Calculated properties

* thermal ALD of CoAl on Al/Co-terminated CoAl(110) from Co(acac)3, then Al(N(CH3)2)3, then H2, doses: 10 Pa for 2 s then 100 Pa for 10 s then 100 Pa for 10 s, with 5 s purges, acac: acetylacetonate: a mean-field microkinetic model on optB88-vdW//rev-vdW-DF2 (worse than guessing on published processes) (remark: this model missed its lab check; the model has no sink for the precursor's carbon, so any that stays limits growth; no growth of CoAl, with solid Al2O3 favoured; that may be false, as this functional puts deposition too far uphill; not yet steady) net Al GPC at 200 °C 0.10 atoms/nm²
* amorphous In-Ga-Zn oxide (In:Ga:Zn = 1:4:1), O atom (bonded to 1 In and 2 Ga at 1.85 to 2.09 Å), defect-free, quenched sample 8: r²SCAN with semicore states (remark: such values missed their lab check; a learned potential made the glass) electric quadrupole coupling constant C_Q of the O-17 nucleus 5.57 MHz
* SiH3(NMe2) adsorbed on α-cristobalite SiO2(101) with 4.9 OCH3 per nm², coverage 0.61 per nm², reacted: split into SiH3 (on O) and C3H9N (with CH3 from the surface, unbound), 1 Si-N bond opened: r²SCAN+rVV10 (remark: not checked against measurements; other products may be lower) reactive adsorption energy from the gas (negative if exothermic) -1.66 eV
* wurtzite AlN, germanium–hafnium defect pair (GeAl–HfAl), energetically preferred configuration in each charge state: r²SCAN (remark: not checked against measurements) V_rel (q = -1, EF = VBM) 15.6 Å3, relaxation volume ΔV_rel of the -1 charge state, Fermi energy at the conduction band edge 8.8 Å3, strain derivative of the defect formation energy, dE_f/dε, for biaxial tension in the (001) plane, q = -1, EF at the VBM -384 meV/%, rate of change of the formation energy with uniaxial-stress tensile strain along [100], q = -1, Fermi energy at the valence band edge, lowest value over orientations -138 meV/%, strain coefficient of the formation energy (tension positive) for uniaxial loading along [100] with free lateral relaxation, most positive over orientations, charge -1, Fermi level at EV -137 meV/%
* a-In–Ga–Zn–O with cation ratio In:Ga:Zn = 2:1:3, In atom (bonded to 5 O; 2.81 Å from the defect) at interstitial H (charge -1; as a hydroxyl; nearest metals Zn at 2.3 Å, In at 2.5 Å, Zn at 2.6 Å, In at 2.8 Å and In at 2.8 Å): LAK on r²SCAN geometries (remark: such values missed their lab check, which had only other elements; a learned potential made the glass; it may ionize in a larger cell; metals trap two of the electrons, and in HSE06 such forms are almost never as stable as charge +1) ¹¹⁵In quadrupole coupling C_Q (eQV_zz/h) -182 MHz
* NH2/NH-terminated β-Si3N4(0001) (6.0 NH2 nm⁻², 6.0 NH nm⁻²), band of the rock of CH3 bonded to N (mixed with the antisymmetric deformation of CH3 bonded to N; the highest in wavenumber of 3 such; one mode per cell) at the reacting site after the step N-Hf(NH2)(NMe2)2* + NH3 → N-Hf(NH2)2(NMe2)* + HNMe2 (earlier: Hf(NMe2)4 binds at N-H and loses NMe2 as HNMe2, then NH3 replaces the grafted group's NMe2 with NH2, releasing HNMe2), 1.5 nm² per periodic cell: GGA-PBEsol (remark: not checked against measurements; another conformer than in r2SCAN+rVV10; the product may have lower forms; rough, from few k-points) IR intensity per cell summed over both in-plane directions 50 km/mol
* pristine Ir(111) slab, gain peak (mostly the C-H stretch of CH3 bonded to N) in the infrared difference spectrum (after less before, reacting groups only, field normal to the surface, 20 cm-1 line width) of the step SiMe3* → SiMe2* + Me* (earlier: SiMe3(NMe2) dissociates at its bond to NMe2), 1.0 nm² per periodic cell: r²SCAN+rVV10 (remark: such values missed their lab check in r2SCAN+rVV10; the product may have lower forms) harmonic vibrational frequency 3001 cm^-1
* lone aluminum adatom at a B step on Al(111) whose edge has zinc in every second site: RPBE (remark: the same calculation in r2SCAN+rVV10 missed its lab check on barriers; the adatom is metastable, as it's lower once it enters or rearranges the surface; the added element's arrangement is assumed) upper-terrace diffusion barrier (hopping) 0.010 eV, Ed for hopping along the lower side of the step edge 0.325 eV, activation energy for hopping down over the step edge, starting at the upper edge 0.196 eV, Ehrlich–Schwoebel barrier for hopping (step-descent saddle energy minus terrace saddle energy) 0.186 eV, Eex for descent of the step (from the upper edge) 0.196 eV, ES barrier for descent by exchange, E_saddle(step) − E_saddle(terrace) 0.186 eV
* hydroxylated m-ZrO2(-111) at a bridging OH coverage of 4.5 nm⁻², surface O atom (bonded to H and Zr, and to Ga of the adsorbate; accepting an H bond from O; 0.4 Å above the adsorbate-free surface's top heavy atom) beside intact adsorbed GaMe3, surface coverage 0.75 nm⁻²: r²SCAN on r²SCAN+rVV10 geometries (remark: a bond of the surface opens) net Bader charge of the oxygen atom in the ground state -1.32 e, O Bader charge (core-hole state, incl. hole charge) -0.83 e
* monoclinic HfO2, calcium–sulfur defect pair (CaHf–SO), energetically preferred configuration in each charge state: DD-r²SCAN (remark: not checked against measurements) lowest eigenvalue of the elastic dipole tensor in charge state -2, with the Fermi level at the VBM (positive for lattice expansion) 4.7 eV, P2 (principal elastic dipole components ordered P1 ≤ P2 ≤ P3, positive = expansive), q = -2, EF = E_VBM 21.8 eV, elastic dipole tensor, max. principal value (q = -2, EF at VBM, > 0 for expansion) 34.3 eV
* Si0.5Ge0.5(100)-(2×1), with one H on each dimer atom, then modified (added O: 6.5 per nm²), recoil ejection of SiO from the surface, kick along the outward normal to the group SiO as a whole with ligands that it shared with its neighbours, which has 2 Si-Si, 1 Si-Ge and 1 O-Si bonds to the surface and whose Si lies 3.56 Å below the highest atom, 1.22 nm² cell at 0 K, one trajectory after a recoil of 11.18 eV: r²SCAN molecular dynamics kinetic energy of the SiO centre-of-mass motion normal to the surface after 7.82 fs 9.53 eV, kinetic energy of the SiO centre-of-mass motion normal to the surface after 16.11 fs 6.62 eV, kinetic energy of the SiO centre-of-mass motion normal to the surface after 26.53 fs 3.99 eV, kinetic energy of the SiO centre-of-mass motion normal to the surface after 40.03 fs 2.72 eV, kinetic energy of the SiO centre-of-mass motion normal to the surface after 55.03 fs 2.34 eV, kinetic energy of the SiO centre-of-mass motion normal to the surface after 71.53 fs 2.15 eV
* NiSi2, open ledge with line direction [11-2] on the (111)-oriented surface, fluorite-type, no reconstruction, one-trilayer-high step from the (375) vicinal surface, 9.5 Å wide terraces with full Si-Ni-Si termination, edge termination ranked third in stability by PBEsol at the midpoint of the chemical potential range, minimum coordination number 4 (on Ni), Si-deficient by 1 atom per period with respect to the crystal and its terraces: r²SCAN+rVV10 on rescaled PBEsol geometries (remark: rough, as it depends on the slab's thickness; such dipoles came out smaller than the few measured ones) step-edge dipole p_step per unit cell along the step (positive if the work function drops) 0.017 D
* Mo3Al (space group Pm-3n, #223), Ar bound to the Mo vacancy, Ar adjacent to 6 Mo and 4 Al: r²SCAN (remark: not checked against measurements) vacancy trapping energy of interstitial argon neglecting zero-point energy (positive when trapping is favorable) 6.62 eV, ZPE-corrected binding energy of interstitial argon to the vacancy (positive for attraction) 6.65 eV
* low-density non-crystalline InGaZnO4 (mass density 5.53 g/cm³), O atom (neighbours Zn at 1.98 Å (which has 5 O), Zn at 1.99 Å (4 O), Zn at 2.04 Å (4 O), In at 2.05 Å (5 O)), no defects, quench #8, broadening = 1 eV, energy calibrated to expt. ZnO peak: r²SCAN with a full core hole (remark: such values missed their lab check; a learned potential made the glass) O K-edge absorption onset at a cross section of 0.25 Mb 531.45 eV, O K-edge absorption centroid position in the 528–548 eV window 538.53 eV, O K-edge XAS peak position (1st of 4 peaks) 535.0 eV, O K-edge NEXAFS peak energy (2nd peak out of 4) 536.7 eV, energy of the 3rd of 4 peaks in the O K-edge XAS spectrum 538.5 eV, E_peak (O K-edge XAS, peak 4 of 4) 544.5 eV
* alpha-Ga2O3 (space group R-3c, #167), magnesium substitutional on gallium (MgGa), defects of charge +1 at 1×10²⁰ cm⁻³, no scattering by free electrons or holes, mean over crystal directions: HSE06 (partly with r²SCAN force constants) + T-matrix and Boltzmann transport (remark: the same calculation in r2SCAN missed its lab check on dopants that give free carriers) lattice thermal conductivity at 300 K with defect scattering from the mass difference only 14.4 W/(m·K)
* cubic Sc2O3, platinum diffusing interstitially, path: the lowest for long-range travel, charge +2: GGA-PBEsol (remark: a rival form or path lies close; not checked against measurements) lowest principal component of the activation elastic dipole tensor, transition state minus the orientation average of the ground state (positive if the crystal expands) -2.2 eV, middle principal value of the elastic dipole difference between the transition state and the orientational average of the ground state, positive for expansion 8.2 eV, max. principal value of the migration dipole tensor, transition state minus orientational average of the ground state (> 0 for expansion) 14.1 eV
* theta-Al2O3, V_O-mediated N_O diffusion, path: the lowest for long-range travel along one line, charge -1: r²SCAN (remark: a rival form or path lies close; not checked against measurements) energy barrier to migration with the cell volume changed hydrostatically by -1.5% 4.528 eV, energy barrier to migration with the cell volume changed hydrostatically by +1.5% 4.445 eV, migration energy at -2% biaxial strain in the (001) plane 4.483 eV, migration energy at +2% biaxial strain in the (001) plane 4.347 eV, hopping barrier at ε = -1% under uniaxial stress σ ∥ [100] 4.428 eV, hopping barrier at ε = +1% under uniaxial stress σ ∥ [100] 4.545 eV
* oxygen vacancy (V_O) in amorphous indium aluminum oxide with In:Al = 2:1, average over sites: r²SCAN (remark: a learned potential made the glass; not checked against measurements; the RPA puts such levels lower in energy; leaves out sites that trap nothing, so probably too deep for the whole film; some of its traps are shallow in r2SCAN, and may ionise in a larger cell) E_CBM - E(2+/0) -0.38 eV, E_CBM − ε(+2/0), with any energy-lowering hop made in each charge state -0.46 eV, EC − ε(+2/0), both charge states at one site -0.03 eV
* gaseous BMe2(AsH3), name: (arsine)dimethylboron: binary-encounter-Bethe (BEB) theory on G0W0 levels//ωB97X-D3(BJ) (remark: not checked against measurements) total electron ionization cross section at 50 eV 14.8 Å², total electron ionization cross section at 70 eV 15.0 Å², total electron ionization cross section at 100 eV 14.1 Å², total electron ionization cross section at 200 eV 10.6 Å², total electron ionization cross section at 500 eV 5.95 Å², total electron ionization cross section at 1000 eV 3.55 Å²
* Si(100)-(2×1) with every dimer capped by one NH2 and one H, the NH2 groups aligned on one side of the row, O atom (bonded to 2 Si of the surface) of reacted N2O (split into N2 (with no bond to the surface) and O (on Si)), surface coverage 0.85 nm⁻²: r²SCAN+rVV10 (remark: other products may be lower) d(O–Si_surf) 1.66 Å, perpendicular height above the outermost heavy atom of the adsorbate-free substrate -1.0 Å
* an N vacancy with added H near the interface of Si3N4 on the polar faces of GaN, 1.4 Å into the amorphous Si3N4 from interface 2, the N face, (000-1), of GaN against Si3N4: HISS (remark: one site in one model; one charge is only metastable; the passivant doesn't stay bonded at the defect; its depth differs with its charge; the same calculation in HSE06 missed its lab check) thermodynamic charge transition level ε(+2/+1) referenced to the GaN valence band maximum 4.98 eV
* H2SO5(aq) oxidation of the Si–C bond of the SiC or SiCO cluster model SiF3–CH2SiH3, microsolvated by 3 additional waters, 1 M etchant with its components preassociated, oxidation via a stepwise route: ωB97M-V/C-PCM//B3LYP-D4 (remark: this method missed its lab check; probably too high, as this functional overestimates saddles with a long O-O bond) relative Gibbs free energy of transition state 2 vs. separated reactants, C–O bond forming, Si–C and O–O bonds breaking and H transfer, at 25 °C 167.6 kJ mol⁻¹
* pristine ruthenium (0001) substrate, Si atom (bonded to 3 O and C) of intact adsorbed (3-aminopropyl)triethoxysilane, surface coverage 0.63 nm⁻²: r²SCAN on r²SCAN+rVV10 geometries net Bader charge of the silicon atom in the ground state 3.08 e, Si Bader charge (core-hole state, incl. hole charge) 2.87 e, gain in QTAIM electron population of the adsorbate due to the core hole (exaggerates the charge transfer) 0.50
* atomic P on the Al-terminated Al3Ti(110) surface, 1.4 P atoms/nm², most stable site: rev-vdW-DF2 largest shift in a host atom's position 0.28 Å, host deformation energy 0.35 eV
* gaseous MoCpH, name: (cyclopentadienyl)hydridomolybdenum: binary-encounter-Bethe (BEB) theory on G0W0 levels//ωB97X-D3(BJ) (remark: not checked against measurements; a ground state's spin is unsure) total electron ionization cross section at 8 eV 0.473 Å², total electron ionization cross section at 10 eV 1.54 Å², total electron ionization cross section at 12 eV 3.23 Å², total electron ionization cross section at 15 eV 5.73 Å², total electron ionization cross section at 20 eV 9.81 Å², total electron ionization cross section at 30 eV 15.2 Å²
* GaAl3P4 (space group P-43m, #215), strontium substitutional on aluminum (SrAl), ordered phase of the alloy: r²SCAN (remark: the spin is unsure) unpaired-electron count n_unp at a net charge of +1 2, unpaired-electron count n_unp at a net charge of 0 1, unpaired-electron count n_unp at a net charge of -1 0.0, on-site magnetic moment of Sr in the +1 charge state, integrated over the PAW sphere 0.13 μ_B
* clean NiAl(110) surface, ordered monolayer of the phosphonic acid C6H7O3P (R-PO(OH)2 → RPO3* + H2, R = phenyl): BEEF-vdW on rev-vdW-DF2 geometries (remark: this kind of calculation missed its lab check; at one density or more, the molecules pull a cation off the surface, and may etch it) molecular surface concentration (3.46 or 4.33, whichever has the lower energy per molecule) 3.46 molecules/nm²
* 4H-SiC (space group P63mc), C on Si's site next to Mg on Si's site, on the quasi-cubic site of Si and the quasi-cubic site of Si, net spin 1 μB at charge -1 and 0 μB at charge -2: HSE (remark: such energies were too low in their lab check) photon energy of vertical emission on electron capture at charge -1, if radiative 1.17 eV, vertical excitation energy from the defect level to the CBM, initial charge state -2 2.02 eV, vertical emission energy for recombination of a valence band hole with the defect in charge state -2 1.12 eV, vertical hole photoionization energy of the defect in charge state -1 1.97 eV
* Hf0.5Zr0.5O2:Pr (Pca2₁, 6.25% cation-site substitution, 1.56% of O sites vacant for charge balance), σ = 0, single SQS configuration, Hf15Zr15Pr2O63: HSE tr(ε^S)/3 (static, relative) 23.5, εaa(0) at fixed strain, a being the long axis 20.4, constant-strain static dielectric constant, b-axis component 24.6, polar-axis (c) static dielectric constant, strain-clamped 25.5
* amorphous In-Ga oxide (In:Ga = 2:1), O atom (bonded to 1 In and 2 Ga; 3.23 Å from the defect) at interstitial H (charge +1; as a hydroxyl; nearest metals Ga at 2.5 Å, In at 2.7 Å, In at 2.8 Å, Ga at 3.1 Å and In at 3.1 Å): LAK on r²SCAN geometries (remark: such values missed their lab check; a learned potential made the glass; includes a lasting rearrangement of the glass) electric quadrupole coupling constant C_Q of the O-17 nucleus 4.67 MHz
* RuCl4 adsorbed on Al-terminated RuAl(100) precovered with 5.6 Cl per nm², 1.07 nm² cell: rev-vdW-DF2 (remark: this method missed its lab check on clean surfaces; the search may have missed a lower arrangement of the layer) energy of adsorption (negative = exothermic) -4.91 eV, ΔΔE_ads vs. clean surface (positive = weaker binding) 1.92 eV
* hydroxylated wurtzite ZnO(0001), with 5.6 bridging OH per nm², etch step *Zn + *OH + HF(g) + HF(g) → *Zn-F + HF(g) + H2O(g) (HF turning OH into H2O, with a second HF as the proton's relay), 1.08 nm² cell: RPBE//r²SCAN+rVV10 (remark: not checked against measurements; a higher saddle may lie on the way; the polar slab has an unscreened field; the product is barely a minimum; the saddle covers only a later part of the step; the saddle covers only part of the step) ΔE‡_rev (adsorbed products → TS) 0.04 eV